trigonal Gd$_{3}$Ni$_{2}$Pb (space group P$\bar{3}$m1) by r2SCAN meta-GGA (remark: the magnetic order is undecided) -> largest atomic magnetic moment 7.12 Bohr magnetons, saturation magnetisation μ_0M_s 1.76 T, absolute spin polarisation at the Fermi level 11 %, energy by which FM order is favored over the best competing order 2 meV per magnetic atom
monoclinic Ni$_{2}$MnO$_{2}$(BO$_{3}$) (space group P2$_{1}$/m) by r2SCAN+U -> ρ 5.15 g/cc, formation energy with respect to competing phases 50 meV/atom
orthorhombic Ba$_{2}$SrGe$_{2}$ (space group Pnma) by r2SCAN meta-GGA -> ρ 5.07 g/cc, formation energy with respect to competing phases 49 meV/atom, crystal binding energy relative to isolated atoms 3.36 eV per atom, DOS at E$_{F}$ 0.10 per eV per atom
Pd8Sb (space group I4/mmm) by r2SCAN meta-GGA -> B$_{0}$ 177 GPa
AlZrMoS5 (space group R-3m) by r2SCAN+rVV10 -> largest atomic magnetic moment 0.09 Bohr magnetons, saturation magnetisation μ_0M_s 0.01 T, absolute spin polarisation at the Fermi level 63 %, energy by which FM order is favored over the best competing order 5 meV per magnetic atom
monoclinic CoNi$_{3}$Si$_{2}$ (space group P2$_{1}$/m) by r2SCAN meta-GGA -> heat of formation -0.47 eV per atom
rhombohedral NaMoAsS (space group R3m) by r2SCAN+rVV10 -> B$_{0}$ 81 GPa
Zn3BN3 (space group P3) by r2SCAN meta-GGA -> heat of formation -0.33 eV per atom
bcc Nb by r2SCAN meta-GGA -> heat of formation 0.00 eV per atom
cubic K$_{2}$Ge$_{2}$Te$_{3}$ (space group P2$_{1}$3) by r2SCAN+rVV10 -> heat of formation -0.56 eV per atom
hexagonal RaRhCuH$_{6}$ (space group P6$_{3}$/m) by r2SCAN meta-GGA -> atomic volume 11.5 A^3/atom
orthorhombic Be$_{12}$Sb$_{4}$O$_{21}$ (space group Imm2) by r2SCAN meta-GGA -> ρ 4.54 g/cc, formation energy with respect to competing phases 12 meV/atom, crystal binding energy relative to isolated atoms 5.53 eV per atom
hexagonal Sr$_{3}$RuSb$_{3}$ (space group P$\bar{6}$m2) by r2SCAN meta-GGA -> ρ 5.38 g/cc, formation energy with respect to competing phases 299 meV/atom, crystal binding energy relative to isolated atoms 3.46 eV per atom, DOS at E$_{F}$ 0.43 per eV per atom
trigonal Mg$_{6}$Ti$_{8}$N$_{7}$ (space group P$\bar{3}$m1) by DFT (PBEsol) -> rigidity modulus 75.8 GPa, Young's modulus 185 GPa
rhombohedral CrTi$_{3}$Se$_{6}$S$_{2}$ (space group R$\bar{3}$m) by r2SCAN+rVV10 -> atomic volume 21.0 A^3/atom
triclinic Sc$_{16}$O$_{23}$(O$_{2}$) (space group P1), no spin by r2SCAN meta-GGA -> ρ 3.85 g/cc, crystal binding energy relative to isolated atoms 7.04 eV per atom